Simulation summary

Within MACE-MPA-0 (machine-learned potential), orthorhombic SrPtO3 (Imma) is found to have a wavenumber of the lowest-lying optical phonon at the Brillouin zone centre (negative if imaginary) of 14.54 cm-1.

MnHfH6 (R-3m) was studied in r²SCAN, where its wavenumber of the lowest-lying optical phonon at the Brillouin zone centre (negative if imaginary) equals 58.48 cm-1.

Within LDA, orthorhombic ordered PbSe0.6Te0.4 (Immm) (at 4 GPa) is found to have a wavenumber of the lowest-lying optical phonon at the Brillouin zone centre (negative if imaginary) of 20.34 cm-1.

Within GGA-PBEsol, Ag2HgSnS2Se2 (Fmm2) (+2.4% biaxial strain in the (001) plane) is found to have a wavenumber of the lowest-lying optical phonon at the Brillouin zone centre (negative if imaginary) of 19.95 cm-1.

rhombohedral NbSi3CGe3 (R3m) was studied in r²SCAN, where its wavenumber of the lowest-lying optical phonon at the Brillouin zone centre (negative if imaginary) equals 56.98 cm-1.

trigonal PbSiC (P-3m1) was studied in GGA-PBEsol, where its wavenumber of the lowest-lying optical phonon at the Brillouin zone centre (negative if imaginary) equals -25.91 cm-1.

Within GGA-PBEsol, monoclinic Pd4AuSn (C2/m) is found to have a wavenumber of the lowest-lying optical phonon at the Brillouin zone centre (negative if imaginary) of 97.96 cm-1.

Within LDA, cubic K2SiH6 is found to have a wavenumber of the lowest-lying optical phonon at the Brillouin zone centre (negative if imaginary) of 145.9 cm-1.

Within r²SCAN, rhombohedral LuScB2O6 (R-3) (+1% uniaxial strain along [0001], other dimensions held) is found to have a wavenumber of the lowest-lying optical phonon at the Brillouin zone centre (negative if imaginary) of 130.8 cm-1.

Within HSE, tetragonal BaMg3La2 (P4/mmm) (-4.5% uniaxial strain along [110], other dimensions held) is found to have a wavenumber of the lowest-lying optical phonon at the Brillouin zone centre (negative if imaginary) of 55.95 cm-1.

Within r2SCAN+D3(BJ), 2H-WSe2 (+1.5% biaxial strain in the (0001) plane) is found to have a wavenumber of the lowest-lying optical phonon at the Brillouin zone centre (negative if imaginary) of 22.10 cm-1.

Within r²SCAN, rhombohedral Al5P3NSb (R3m) is found to have a wavenumber of the lowest-lying optical phonon at the Brillouin zone centre (negative if imaginary) of 51.25 cm-1.

Within r²SCAN, hexagonal Co2Si (P-62m) is found to have a wavenumber of the lowest-lying optical phonon at the Brillouin zone centre (negative if imaginary) of 133.8 cm-1.

tetragonal NbPd4 (I4/m) (-1% biaxial strain in the (001) plane) was studied in PET-OMat-S (machine-learned potential), where its wavenumber of the lowest-lying optical phonon at the Brillouin zone centre (negative if imaginary) equals 130.2 cm-1.

Within HSE, WAs2 (C2/m) is found to have a wavenumber of the lowest-lying optical phonon at the Brillouin zone centre (negative if imaginary) of 123.4 cm-1.

Sr2AlSbO6 (I4/m) was studied in r²SCAN, where its wavenumber of the lowest-lying optical phonon at the Brillouin zone centre (negative if imaginary) equals 23.11 cm-1.

rhombohedral LiBiTe2 (R-3m) was studied in LDA, where its wavenumber of the lowest-lying optical phonon at the Brillouin zone centre (negative if imaginary) equals 71.22 cm-1.

Within GGA-PBEsol, tetragonal ordered Sr0.8Ba0.2S (I4/mmm) is found to have a wavenumber of the lowest-lying optical phonon at the Brillouin zone centre (negative if imaginary) of 46.42 cm-1, an average electronic part of the relative permittivity of 4.884, an orientationally averaged refractive index in the long-wavelength limit of 2.210 and an optical anisotropy Δn (ne − no) of -0.002.

Within GGA-PBEsol, tetragonal Fr2NbSeCl5 (I4mm) (+3% uniaxial strain along [001], other dimensions held) is found to have a wavenumber of the lowest-lying optical phonon at the Brillouin zone centre (negative if imaginary) of 30.11 cm-1, an average electronic part of the relative permittivity of 3.508, an orientationally averaged refractive index in the long-wavelength limit of 1.873 and an optical anisotropy Δn (ne − no) of 0.086.

orthorhombic BrCl (Cmcm) (-1% biaxial strain in the (100) plane) was studied in rVV10 (remark: doubtful: it relaxed to a cell whose proportions differ from the given one's by over 8%), where its wavenumber of the lowest-lying optical phonon at the Brillouin zone centre (negative if imaginary) equals 46.70 cm-1.

Within HSE, hexagonal NbO (P-6m2) is found to have a wavenumber of the lowest-lying optical phonon at the Brillouin zone centre (negative if imaginary) of 295.7 cm-1.

Within SevenNet-0 (machine-learned potential), tetragonal NaRbSeO4 (I-4) is found to have a wavenumber of the lowest-lying optical phonon at the Brillouin zone centre (negative if imaginary) of 42.92 cm-1.

CsAgHfF6 (P312) was studied in HSE, where its wavenumber of the lowest-lying optical phonon at the Brillouin zone centre (negative if imaginary) equals 33.75 cm-1.

Within HSE, tetragonal BaMgSi3 (I-4m2) is found to have a wavenumber of the lowest-lying optical phonon at the Brillouin zone centre (negative if imaginary) of 117.2 cm-1.